[DFT (PBEsol)] Hg4S2SeTe [Cm], (010) surface, 8.6 Å film: mean nearest-neighbour (NN) spacing = 2.540 Å, film thickness (nucleus to nucleus) = 7.476 Å, minimum nearest-neighbour distance = 2.475 Å
[PET-OMat-S+D3(BJ) (machine-learned potential)] Sc6In2GaN9 [No. 162]: formation energy = -1.38 eV per atom
[DFT (PBE)] Ga16As15S [No. 217]: calculated maximum gap around the Fermi energy = 0.265 eV, calculated gap between the highest occupied and lowest unoccupied levels = 0.000 eV
[r2SCAN meta-GGA] ordered Hg0.2Mg0.8Te [No. 82]: lattice parameter along the a axis = 10.25 Å, unit-cell edge length c = 6.483 Å, calculated density = 4.564 g/cm^3, mean nearest-neighbour (NN) spacing = 2.799 Å, minimum nearest-neighbour distance = 2.792 Å
[DFT (PBE)] SnGe2SiO8 [Pm] (remark: doubtful: the cell and its end members may not have kept one structure): energy relative to the composition-weighted average of Ge3SiO8 and Sn3SiO8 in their P2/m forms = 28.02 meV atom⁻¹
[MACE-MPA-0 (machine-learned potential)] KAgIn2Se4 [I-4]: formation energy = -0.62 eV per atom
[DFT (PBE)] IrNiSi2 [Pmm2], (110) surface, 8.9 Å film: density of states within about 0.2 eV of the Fermi energy = 0.321 states/eV per atom
[SevenNet-0 (machine-learned potential)] Li3GaAl2O6 [C2/m], neutral O vacancy (next to 1 Al, 2 Ga and 3 Li), 36-atom cell, from the pure elements: energy of formation = 5.85 eV